First-principles data

compound & system & method & remark & result \\
\hline
H-covered AlN(000-1) & reaction NH2(g) + H* → NH3(g) (abstraction by a radical) at a surface N atom, H on three top atoms in four, 1.00 nm² cell & transition-state theory on HSE06-D3(BJ)//r2SCAN+rVV10 & r2SCAN+rVV10 missed its lab check on barriers; the barrier may be largely the molecule's release from another site & log10 of the reaction rate per free site (s⁻¹) from the gas phase at 1 Torr and 1100 °C 3.5; log10 of the reaction rate per free site (s⁻¹) from the gas phase at 1 Torr and 1350 °C 3.7; log10 of the reaction rate per free site (s⁻¹) from the gas phase at 1 Torr and 1600 °C 3.8 \\
α-cristobalite SiO2(101) with 4.9 single Si-OH groups per nm² & reaction O-SiHCl2* + O3 → O-SiCl2(OOOH)* (oxidant's insertion; following O-H* + SiHCl3 → O-SiHCl2* + HCl; the grafted Si is bonded to one O of the surface), 1.63 nm² supercell & transition-state theory on ωB97M-V//r2SCAN+rVV10 & not checked against measurements; one determinant describes ozone poorly & log10 of the reaction rate per free site in s⁻¹ from the gas at 1 Torr and 100 °C -5.2; log10 of the reaction rate per free site in s⁻¹ from the gas at 1 Torr and 200 °C -3.6; log10 of the reaction rate per free site in s⁻¹ from the gas at 1 Torr and 300 °C -2.6; log10 of the reaction rate per free site in s⁻¹ from the gas at 1 Torr and 400 °C -1.8; log10 of the rate constant in s⁻¹ from the adsorbed state at 100 °C 1.9; log10 of the rate constant in s⁻¹ from the adsorbed state at 200 °C 4.0 \\
hydroxylated wurtzite ZnO(0001) surface with a bridging OH density of 5.6 nm⁻² & reaction O-In(acac)2* + H2O → O-In(OH)(acac)* + Hacac (co-reactant's ligand exchange; following O-H* + In(acac)3 → O-In(acac)2* + Hacac; the grafted In is bonded to one O and one OH of the surface), 1.08 nm² supercell & transition-state theory on ωB97M-V//r2SCAN+rVV10 & r2SCAN+rVV10 missed its lab check on barriers; a lower path may exist; the polar slab has an unscreened field; the products lie above the transition state & log10 of the reaction rate per free site in s⁻¹ from the gas at 1 Torr and 200 °C 2.2; log10 of the reaction rate per free site in s⁻¹ from the gas at 1 Torr and 300 °C 2.1; log10 of the reaction rate per free site in s⁻¹ from the gas at 1 Torr and 400 °C 2.0; common logarithm of the rate constant in s⁻¹ for going from an intermediate over the barrier at 100 °C -0.1; common logarithm of the rate constant in s⁻¹ for going from an intermediate over the barrier at 200 °C 2.8; common logarithm of the rate constant in s⁻¹ for going from an intermediate over the barrier at 300 °C 4.6 \\
(110) face of germanium capped with hydrogen atoms & reaction GeH3SiH3(g) + H* → GeH3* + SiH4(g) (exchange with a surface group; the molecule's Ge atom gives one of its own H atoms to the leaving group, and takes the surface's) at a surface Ge atom, 1.36 nm² supercell & transition-state theory on rev-vdW-DF2//r2SCAN+rVV10 & not checked against measurements & log10 of the reaction rate per free site in s⁻¹ from the gas at 1 Torr and 300 °C -7.5; log10 of the reaction rate per free site in s⁻¹ from the gas at 1 Torr and 400 °C -6.0; log10 of the reaction rate per free site in s⁻¹ from the gas at 1 Torr and 500 °C -4.8; log10 of the rate constant in s⁻¹ from the adsorbed state at 300 °C 1.3; log10 of the rate constant in s⁻¹ from the adsorbed state at 400 °C 3.0; log10 of the rate constant in s⁻¹ from the adsorbed state at 500 °C 4.3 \\
H:Si0.5Ge0.5(100)-2×1 (two H per dimer, one on each atom) & reaction Si-H* + AlCl3 → Si-AlCl2* + HCl (ligand exchange on a hydrogen-ended surface), 1.22 nm² supercell & transition-state theory on ωB97M-V//r2SCAN+rVV10 & not checked against measurements; one random arrangement of the alloy; the products lie above the transition state & log10 of the reaction rate per free site in s⁻¹ from the gas at 1 Torr and 100 °C -10.1; log10 of the reaction rate per free site in s⁻¹ from the gas at 1 Torr and 200 °C -7.6; log10 of the reaction rate per free site in s⁻¹ from the gas at 1 Torr and 300 °C -5.9; log10 of the reaction rate per free site in s⁻¹ from the gas at 1 Torr and 400 °C -4.7; log10 of the rate constant in s⁻¹ from the adsorbed state at 100 °C -9.3; log10 of the rate constant in s⁻¹ from the adsorbed state at 200 °C -4.6 \\
adsorbate-free amorphous Al2O3 & etch step CH3Cl(g) → CH3 (on 1 O) + Cl (on 1 Al), with the surface's O-Al and O-Al formed, and O-Al parted (CH3Cl breaking its C-Cl bond), cell area 1.11 nm² & transition-state theory on rev-vdW-DF2//r2SCAN+rVV10 & not checked against measurements; one patch of a glass that a learned potential made & log10 of the reaction rate per free site in s⁻¹ from the gas phase at 1 Torr and 250 °C 1.6; log10 of the reaction rate per free site in s⁻¹ from the gas phase at 1 Torr and 600 °C 1.9; log10 of the rate constant in s⁻¹ for reaction from the adsorbed state at 25 °C 0.0; log10 of the rate constant in s⁻¹ for reaction from the adsorbed state at 250 °C 5.3; log10 of the rate constant in s⁻¹ for reaction from the adsorbed state at 600 °C 8.3 \\
clean GaAs(001)-c(4×4)β & reaction SbH3(g) → SbH2* + H* (dissociative adsorption) at the two atoms of one dimer (bare As and bare As), the dimer is the middle one of its block, 1.28 nm² cell & transition-state theory on HSE06-D3(BJ)//r2SCAN+rVV10 & r2SCAN+rVV10 missed its lab check on barriers & log10 of the reaction rate per free site in s⁻¹ from the gas at 1 Torr and 400 °C -4.4; log10 of the reaction rate per free site in s⁻¹ from the gas at 1 Torr and 550 °C -3.0; log10 of the reaction rate per free site in s⁻¹ from the gas at 1 Torr and 700 °C -2.0; log10 of the rate constant in s⁻¹ from the adsorbed state at 400 °C 1.9; log10 of the rate constant in s⁻¹ from the adsorbed state at 550 °C 3.8; log10 of the rate constant in s⁻¹ from the adsorbed state at 700 °C 5.2 \\
H-terminated InN(000-1) & reaction H(g) + H* → H2(g) (abstraction by a radical) at a surface N atom, H-covered to 0.75 monolayer, 1.30 nm² periodic surface cell & transition-state theory on RPBE//r2SCAN+rVV10 & r2SCAN+rVV10 missed its lab check on barriers; a lower path may exist & log10 of the reaction rate per free site in s⁻¹ from the gas at 1 Torr and 400 °C 4.2; log10 of the reaction rate per free site in s⁻¹ from the gas at 1 Torr and 550 °C 4.5; log10 of the reaction rate per free site in s⁻¹ from the gas at 1 Torr and 700 °C 4.6 \\
clean (111) surface of bixbyite Sc2O3 & ligand transfer O* + SO2Cl2 → O-SO2Cl* + Cl*, which hands Cl to a top Sc atom (originally bonded to 5 O), 1.67 nm² supercell & transition-state theory on r2SCAN+rVV10 & not checked against measurements; the ligand ends on another atom & log10 of the reaction rate per free site (s⁻¹) from the gas at 1 Torr and 150 °C 4.0; log10 of the reaction rate per free site (s⁻¹) from the gas at 1 Torr and 250 °C 3.3; log10 of the reaction rate per free site (s⁻¹) from the gas at 1 Torr and 350 °C 2.8; log10 of the rate constant (s⁻¹) from the adsorbed state at 150 °C 5.8; log10 of the rate constant (s⁻¹) from the adsorbed state at 250 °C 7.0; log10 of the rate constant (s⁻¹) from the adsorbed state at 350 °C 7.8 \\
(0001) surface of β-Si3N4 terminated by NH2 (6.0 nm⁻²) and NH (6.0 nm⁻²) & etch step (*N)SiF3 + Cl2(g) → *NCl + SiClF3(g) (Cl2 breaking the last Si-N back bond; once the site has reacted with 2 HF; the site also has a dative bond), cell area 1.50 nm² & transition-state theory on HSE06-D3(BJ)//r2SCAN+rVV10 with a ωB97M-V cluster correction & r2SCAN+rVV10 missed its lab check on barriers; a higher saddle may lie on the way; a lower path may exist; other bonds change too; the reference surface relaxed to a lower form & log10 of the reaction rate per free site in s⁻¹ from the gas phase at 1 Torr and 25 °C -21.8; log10 of the reaction rate per free site in s⁻¹ from the gas phase at 1 Torr and 250 °C -11.5; log10 of the reaction rate per free site in s⁻¹ from the gas phase at 1 Torr and 600 °C -5.9; log10 of the rate constant in s⁻¹ for reaction from the adsorbed state at 25 °C -17.6; log10 of the rate constant in s⁻¹ for reaction from the adsorbed state at 250 °C -5.0; log10 of the rate constant in s⁻¹ for reaction from the adsorbed state at 600 °C 1.7 \\
β-ZrF4 (100) facet & ligand transfer F* + TiCl4 → Cl* + TiFCl3, which hands Cl to a top Zr atom (originally bonded to 6 F; already with 2 Cl in place of as many F), 1.54 nm² supercell & transition-state theory on ωB97M-V//r2SCAN+rVV10 & r2SCAN+rVV10 missed its lab check on barriers; a higher saddle may lie on the way; other bonds change too; the barrier may be largely the molecule's release from another site; the products lie above the transition state; the saddle may be that of another motion & log10 of the reaction rate per free site (s⁻¹) from the gas at 1 Torr and 250 °C 4.2; log10 of the reaction rate per free site (s⁻¹) from the gas at 1 Torr and 350 °C 3.5; log10 of the rate constant (s⁻¹) from the adsorbed state at 150 °C 8.7; log10 of the rate constant (s⁻¹) from the adsorbed state at 250 °C 9.3; log10 of the rate constant (s⁻¹) from the adsorbed state at 350 °C 9.8 \\
Si(110) with a single hydrogen atom chemisorbed on each first-layer silicon atom & etch step (*Si)(*SiH)2SiH + NF2(g) → (*Si)(*SiH)2Si• + NHF2(g) (NF2• taking H), cell area 1.25 nm² & transition-state theory on RPBE//r2SCAN+rVV10 & r2SCAN+rVV10 missed its lab check on barriers; semilocal DFT tends to lower or remove radicals' barriers & log10 of the reaction rate per free site in s⁻¹ from the gas phase at 1 Torr and 25 °C -5.7; log10 of the reaction rate per free site in s⁻¹ from the gas phase at 1 Torr and 250 °C -2.1; log10 of the reaction rate per free site in s⁻¹ from the gas phase at 1 Torr and 600 °C 0.0 \\
bare zinc-blende ZnS(110) & etch step HCl(g) → Cl (on 1 Zn) + H (on 1 S), with the surface's Zn-S parted (HCl splitting its H-Cl bond, starting over Zn and S), cell area 1.22 nm² & transition-state theory on r2SCAN+rVV10 & not checked against measurements; a lower path may exist & log10 of the reaction rate per free site in s⁻¹ from the gas phase at 1 Torr and 25 °C 2.8; log10 of the reaction rate per free site in s⁻¹ from the gas phase at 1 Torr and 250 °C 2.8; log10 of the reaction rate per free site in s⁻¹ from the gas phase at 1 Torr and 600 °C 2.9; log10 of the rate constant in s⁻¹ for reaction from the adsorbed state at 25 °C 3.2; log10 of the rate constant in s⁻¹ for reaction from the adsorbed state at 250 °C 7.4; log10 of the rate constant in s⁻¹ for reaction from the adsorbed state at 600 °C 9.6 \\
4H-SiC(000-1) surface with each topmost C atom terminated by one H atom & etch step (*Si)3CH + NF2(g) → (*Si)3C• + NHF2(g) (NF2• taking H), cell area 0.98 nm² & transition-state theory on rev-vdW-DF2//r2SCAN+rVV10 & r2SCAN+rVV10 missed its lab check on barriers; on the hexagonally stacked one of this polytype's two terraces; semilocal DFT tends to lower or remove radicals' barriers; the products lie above the transition state & log10 of the reaction rate per free site in s⁻¹ from the gas phase at 1 Torr and 25 °C -6.1; log10 of the reaction rate per free site in s⁻¹ from the gas phase at 1 Torr and 250 °C -2.4; log10 of the reaction rate per free site in s⁻¹ from the gas phase at 1 Torr and 600 °C -0.1; log10 of the rate constant in s⁻¹ for reaction from the adsorbed state at 25 °C 1.0; log10 of the rate constant in s⁻¹ for reaction from the adsorbed state at 250 °C 5.5 \\
hydroxylated monoclinic HfO2(-111), with 2.3 terminal OH and 2.3 bridging OH per nm² & reaction O-AlMeCl* + H2O → O-AlCl(OH)* + CH4 (co-reactant's ligand exchange; following O-H* + AlMe2Cl → O-AlMeCl* + CH4; the grafted Al is bonded to one O and one OH of the surface), 1.31 nm² cell & transition-state theory on rev-vdW-DF2//r2SCAN+rVV10 & r2SCAN+rVV10 missed its lab check on barriers; a higher saddle may lie on the way; a lower path may exist; the barrier may be largely the molecule's release from another site & log10 of the reaction rate per free site in s⁻¹ from the gas at 1 Torr and 300 °C -1.9; log10 of the reaction rate per free site in s⁻¹ from the gas at 1 Torr and 400 °C -1.4; log10 of the rate constant in s⁻¹ from the adsorbed state at 100 °C -8.8; log10 of the rate constant in s⁻¹ from the adsorbed state at 200 °C -4.2; log10 of the rate constant in s⁻¹ from the adsorbed state at 300 °C -1.2; log10 of the rate constant in s⁻¹ from the adsorbed state at 400 °C 0.9 \\
bare InAs(110) & etch step CHF3(g) → CHF2 (on 1 As) + F (on 1 In) (CHF3 breaking its C-F bond), 1.57 nm² cell & transition-state theory on r2SCAN+rVV10 & not checked against measurements & log10 of the reaction rate per free site in s⁻¹ from the gas phase at 1 Torr and 25 °C -14.4; log10 of the reaction rate per free site in s⁻¹ from the gas phase at 1 Torr and 250 °C -7.5; log10 of the reaction rate per free site in s⁻¹ from the gas phase at 1 Torr and 600 °C -3.6; log10 of the rate constant in s⁻¹ for reaction from the adsorbed state at 25 °C -8.9; log10 of the rate constant in s⁻¹ for reaction from the adsorbed state at 250 °C -0.1; log10 of the rate constant in s⁻¹ for reaction from the adsorbed state at 600 °C 4.6 \\